[GGA-PBEsol] orthorhombic intermetallic Rb₄Al₅In in Imm2, No. 44, +2% biaxial strain parallel to (001), zero out-of-plane strain (remark: doubtful: the gap is so narrow that the bands may be crossed or inverted): computed minimum direct band gap = 0.189 eV
[vdW-DF] monoclinic Sc₂Ge₂Se₇ in C2/m, No. 12: DOS within ~0.4 eV of EF = 0.543 states/eV per atom
[r²SCAN] SbSO in I4/mmm: E_form = -0.71 eV per atom
[SevenNet-0 (machine-learned potential)] tetragonal intermetallic TaW₆Mo in P4/mmm, No. 123: bulk elastic modulus = 296 GPa
[r2SCAN+D3(BJ)] monoclinic SbP₅ in Cm, No. 8, -4.5% biaxial strain parallel to (001), zero out-of-plane strain: DOS within ~0.2 eV of EF = 0.190 states/eV per atom, ΔE vs. the undeformed cell = 39.13 meV/atom, average in-plane normal stress (+ tensile, − compressive) = -7.205 GPa
[GGA-PBEsol] trigonal intermetallic Mn₂FeNi₉ in P3̄m1, No. 164: net magnetization = 1.20 Bohr magnetons per atom
[GGA-PBEsol] trigonal Pb₆GeSi₅ in P3m1, No. 156: E_form = 0.41 eV per atom
[optB86b-vdW] monoclinic Co₈BC₃ in C2/m, No. 12, ferromagnetic order (remark: doubtful): net magnetization = 0.01 Bohr magnetons per atom
[r²SCAN] trigonal Ga₃AlNAs₃ in P3m1, No. 156: ΘD (elastic) = 325.9 K
[DFT-LDA] triclinic C₁₀H₁₀F₂CdN₆O₂ in P1̄, No. 2 (remark: doubtful: it includes the strain energy of another functional's geometry): E_form = -0.50 eV per atom
[r2SCAN+D3(BJ)] TlSe-type InGaSe₂ in I4/mcm, No. 140, at a pressure of 0.5 GPa: volume per atom = 24.9 Å3/atom
[GGA-PBEsol] hexagonal MoCoGe (molybdenum cobalt germanide) in P6₃mc, No. 186, at a pressure of 6 GPa: volume per atom = 12.9 Å3/atom
[BEEF-vdW] rhombohedral Mg₂LuSbO₆ in R3, No. 146: bulk elastic modulus = 142 GPa
[PET-OMat-S (machine-learned potential)] tetragonal Pd₇PbP₂ (palladium lead phosphide) in I4/mmm, No. 139: softest optical mode frequency at q = 0 (negative if unstable) = 51.72 cm⁻¹
[DFT-LDA] cubic intermetallic NbMnPtAl in F4̄3m, No. 216: net magnetization = 0.00 Bohr magnetons per atom
[evGW@r2SCAN] monoclinic C₁₃H₁₁Br₂N₂Sb in Cm, No. 8: computed VBM–CBM gap = 4.84 eV
[WC] monoclinic intermetallic CoPtPdNi in P2/m, No. 10: computed VBM–CBM gap = 0.00 eV
[PET-OMAD-S (machine-learned potential)] monoclinic MgZn₃Hg₂Te₆ (magnesium zinc mercury telluride) in C2, No. 5, ε_biax = -1.6% in the (001) plane: ΔE vs. the undeformed cell = 2.274 meV/atom, average in-plane normal stress (+ tensile, − compressive) = -0.752 GPa
[GGA-PBEsol] trigonal intermetallic Nb₂Co₄Al₃ in P3̄m1, No. 164: unit-cell edge length a = 4.153 angstrom, c-axis lattice parameter = 7.836 angstrom, density = 7.130 g cm⁻³, mean nearest-neighbour distance = 2.506 angstrom
[HSE] tetragonal intermetallic FePb₄ in P4/mcc, No. 124 (remark: doubtful): E_form = 0.15 eV per atom
[r²SCAN] Ba2P2O7 in C2/m: me* = 0.55 m0
[GGA-PBEsol] tetragonal Li₂MgSnS₄ (lithium magnesium tin sulfide) in I4̄, No. 82: volume per atom = 22.1 Å3/atom
[PET-OMat-S (machine-learned potential)] Na2AuBi in Cmcm: E_form = -0.38 eV per atom
[DFT-LDA] TlNbOBr4 in C2, -0.8% biaxial strain in the (010) plane: me* = 0.76 m0